In$_2$AlN$_2$Sb in Imm2 / PET-OMat-S (machine-learned potential) / formation energy from the elements -0.02 eV/atom
Cd$_3$ZnSe$_4$ in P3m1 / PET-OMAD-S (machine-learned potential) / formation energy from the elements -0.57 eV/atom
ZrPtSe$_2$Te$_2$, free-standing 2D crystal / DFT-PBEsol / formation energy from the elements -0.65 eV/atom
BaRu$_2$Bi$_2$ in I4/mmm / MACE-MPA-0 (machine-learned potential) / formation energy from the elements -0.09 eV/atom
Ti$_3$Nb$_3$C$_4$ in P-3m1 / DFT-r2SCAN / formation energy from the elements -0.66 eV/atom
Mg3Zn5O8 in Pm / vdW-DF2 / formation energy from the elements -2.23 eV/atom
Cd$_5$S$_4$Se in Cm / DFT-PBEsol / formation energy from the elements -0.60 eV/atom
Ge$_3$Si in P3m1 / MACE-MPA-0 (machine-learned potential) / formation energy from the elements 0.01 eV/atom